The V_N–Ar complex in ditantalum nitride (space group No. 162) (the lowest of the inequivalent N sites, Ar next to 4 Ta and 2 N, host Ta displaced off the lattice sites) was studied in r²SCAN, where its closest Ar-Ta contact equals 2.33 Å, its closest Ar-N contact equals 2.80 Å, its Ar offset from the closest perfect-lattice N position (a vacancy) equals 0.98 Å and its separation between the argon atom and the closest vacant tantalum lattice site equals 1.6 Å.